formula; space group; case; theory; remark; result
SrAgCu2Sb2; P-3m1; (10-10)-oriented surface, slab thickness = 7.6 Å; DFT-PBEsol; -; surface energy σ 0.82 J/m^2
SbSI; C2/m; neutral interstitial He atom (He_{i}), 36-atom supercell, elemental reference states; vdW-DF2; doubtful: it includes the strain energy of another functional's geometry; defect formation energy 0.44 eV
NbVMo6; Amm2; -; DFT-r2SCAN; -; average DOS within approximately ±0.4 eV of the Fermi level 0.499 states/eV per atom
Hf6Co4SiGe5; Cm; -; SOGGA; -; "average DOS within approximately ±0.4 eV of the Fermi level 0.642 states/eV per atom; excess enthalpy over a mechanical mixture of Cmcm Hf3Co2Si3 and Cmcm Hf3Co2Ge3 -9.869 meV/atom"
TiMoC2; R-3m; (10-10)-oriented surface, slab thickness = 3.5 Å; DFT-r2SCAN; -; vacuum work function 3.78 eV
Zr3O; P6322; -; DFT-HSE06; -; average DOS within approximately ±0.4 eV of the Fermi level 0.472 states/eV per atom
Au6GeBi2; P-3m1; (0001)-oriented surface, slab thickness = 12.3 Å; DFT-r2SCAN; doubtful; average DOS within approximately ±0.2 eV of the Fermi level 0.316 states/eV per atom
HfZrS2Te2; P2/m; ultrathin sheet, 1-layer; MACE-MPA-0+D3(BJ) (machine-learned potential); -; heat of formation -1.11 eV/atom
Cr2CoB2; P4/mbm; neutral Co vacancy, 40-atom cell; DFT-r2SCAN; -; "average outward breathing displacement of the defect's nearest neighbours 0.028 angstrom; largest displacement of a host atom 0.059 angstrom"
AgAlSe2; P42/m; (101)-oriented surface, slab thickness = 17.2 Å; DFT-HSE06; -; surface energy σ 0.32 J/m^2
HNiOCl; R3m; (010)-oriented surface, slab thickness = 8.1 Å; HISS; -; conduction band minimum below the vacuum level 3.11 eV
AgCu4Al2; I4/mmm; -; DFT-HSE06; doubtful: it includes the strain energy of another functional's geometry; heat of formation -0.15 eV/atom